First-principles data

transition-state theory on ωB97M-V//r2SCAN+rVV10 run on amorphous SiO2 with 4.1 OH per nm², reaction C2H5O* → C2H4 + OH* at a full inhibitor layer of ethanol (bound by EtOH + OH* → C2H5O* + H2O; 3.4 per nm²), 1.45 nm² cell (remark: r2SCAN+rVV10 missed its lab check on layers' densities and losses; one patch of a glass that a learned potential made; the slab has a lower form; with estimated vibrations) finished: log10 of the rate constant of the forward reaction in s⁻¹ (250 °C) = -12.1
r²SCAN run on a-InGaZnO4 at a low density of 5.53 g/cm³, O atom (bonded to 1 In and 2 Ga; 2.97 Å from the defect) at interstitial H (charge +1; as a hydroxyl; nearest metals In at 2.6 Å, Zn at 2.7 Å, In at 2.8 Å, Ga at 3.0 Å and In at 3.1 Å) (remark: not checked against measurements; a learned potential made the glass; without the cell's charged background, about 0.2 eV higher per unit of positive charge; with the core hole its sign may differ) finished: initial-state O 1s binding-energy shift (relative to its element's mean in the defect-free film) = 0.08 eV, initial-state O 1s binding-energy shift (relative to the same atom without the defect) = 0.06 eV